rVV10 predicts that a freestanding sheet of monoclinic ScBi₂SbTe₆ (space group Pm, monoclinic) (number of layers: 1) (remark: doubtful) has an electron effective mass of 0.18 m0.
DFT (r2SCAN) gives a (100)-oriented surface of tetragonal BaScSi (space group P4/nmm, tetragonal) (11.9 Å thick film) a workfunction of 2.8 eV.
r2SCANh gives Ti_Sb in rhombohedral SnSb₂Te₄ (space group R3̄m, rhombohedral) (1-in-8 replacement) a calculated largest gap near EF of 0.578 eV, a calculated E_LUMO − E_HOMO of 0.578 eV, a total magnetic moment per cell of 1 Bohr magnetons and a maximum site-projected spin moment of 0.948 Bohr magnetons.
DFT (r2SCAN) gives Pb substituting for In in InGa2AlP4 (space group P3m1) (1 in 4) a calculated largest gap near EF of 0.558 eV and a calculated E_LUMO − E_HOMO of 0.000 eV.
r2SCAN+SOC predicts that Ca_Ba (next to 6 Au and 12 Pt) in orthorhombic Ba₂Pt₅Au₅ (space group Pmmm, orthorhombic) (1-in-4 replacement) (remark: doubtful: it includes the strain energy of another functional's geometry) has a ΔE_sub of 0.2 eV.
HSE06+D3 gives a freestanding sheet of monoclinic AuNbS₃ (space group P2₁/m, monoclinic) (number of layers: 1) a calculated VBM–CBM gap of 0.8 eV.
DFT-LDA predicts that a freestanding sheet of rhombohedral CoI₃ (space group R3̄, rhombohedral) (3 monolayers) has a calculated smallest direct gap of 0.644 eV.
hybrid DFT (HSE06) gives neutral V_Mo (site 2 of 2) in tetragonal Ti₄Mo₃Al₉ (space group P4/mmm, tetragonal) (32-atom cell, chemical potentials of the pure elements) (remark: doubtful: it includes the strain energy of another functional's geometry) a formation enthalpy of 1.5 eV.
rVV10 predicts that a neutral S vacancy (site 5 of 5) in Hf3ZrS5Se3 (space group P3m1) (36-atom cell) (remark: doubtful: the moment doesn't fit the electron count, so bands are partly filled on this k-mesh) has a total magnetic moment per cell of 1.399 Bohr magnetons and a maximum site-projected spin moment of 0.197 Bohr magnetons.
DFT (r2SCAN) gives FeCo11Ni3Cu3 (space group P3) (far pair) a closest separation of the Fe atom pair of 4.761 Å.
DFT (r2SCAN) predicts that a (111)-oriented surface of cubic Pd₂P (space group Fm3̄m, cubic) (19.6 Å thick film) has an avg. NN distance rNN of 2.437 Å, a slab thickness between the outermost nuclei of 17.58 Å and a min. internuclear distance of 2.394 Å.
WC gives Ga_Ge (site 2 of 2) in rhombohedral ordered GeZr₀.₅Ti₀.₅O₃ (space group R3m, rhombohedral) (1-in-6 replacement) a total magnetic moment per cell of 1 Bohr magnetons and a maximum site-projected spin moment of 0.591 Bohr magnetons.
hybrid DFT (HSE06) predicts that a (112̄0)-oriented surface of trigonal MnFe₂Ni (space group P3m1, trigonal) (7.3 Å thick film) has a DOS within ~0.2 eV of EF of 0.299 states/eV per atom, a spin polarisation of the electronic states near the Fermi level of -6.31 % and a maximum site-projected spin moment of 4.373 Bohr magnetons.
DFT (r2SCAN) predicts that the (010) surface of Zr3MoRu2Si3 (space group Amm2) (5.9 Å film) has a calculated VBM–CBM gap of 0.0 eV.
SOGGA gives orthorhombic Y₄C₅ (space group Pbam, orthorhombic) a DOS within ~0.4 eV of EF of 0.363 states/eV per atom.
hybrid DFT (HSE06) gives a (101)-oriented surface of tetragonal Rh₄Ni (space group I4/m, tetragonal) (9.4 Å thick film) a calculated VBM–CBM gap of 0.0 eV.
DFT (r2SCAN) predicts that a (112̄0)-oriented surface of trigonal Pb₂SnS₂Te (space group P3̄m1, trigonal) (6.4 Å thick film) has a workfunction of 4.0 eV.
DFT-LDA predicts that a (101̄1)-oriented surface of rhombohedral ScPt₃Ga₃ (space group R3̄, rhombohedral) (11.0 Å thick film) has a DOS within ~0.2 eV of EF of 0.392 states/eV per atom.
SCAN predicts that a freestanding sheet of triclinic Bi₃Sb₃S₄Te₅ (space group P1, triclinic) (2 monolayers) (remark: doubtful) has an ionization potential of 4.8 eV.
r2SCAN+D3(BJ) predicts that a neutral Ga-on-Se antisite (site 1 of 2) in Ga3AlSe2S2 (space group P3m1) (32-atom cell) (remark: doubtful: the moment doesn't fit the electron count, so bands are partly filled on this k-mesh) has a total magnetic moment per cell of 0.556 Bohr magnetons and a maximum site-projected spin moment of 0.107 Bohr magnetons.
WC gives a (010)-oriented surface of monoclinic CuP₄ (space group P2₁/c, monoclinic) (7.3 Å thick film) a DOS within ~0.2 eV of EF of 0.328 states/eV per atom.
rVV10 gives TiCr2Te2S4 (space group Cm) a volume per atom of 22 Å3/atom.
EAM (force field) predicts that monoclinic Pd₅PtCu₄ (space group P2/m, monoclinic) has a volume per atom of 14 Å3/atom.
DFT (r2SCAN) predicts that tetragonal HgPb₄Se₄Te (space group I4mm, tetragonal) has a lattice parameter a of 4.423 Å, a c of 30.44 Å, a density of 8.214 g/cc, an avg. NN distance rNN of 2.896 Å and a Hg–neighbour distance averaged over the 6 closest atoms of 3.030 Å.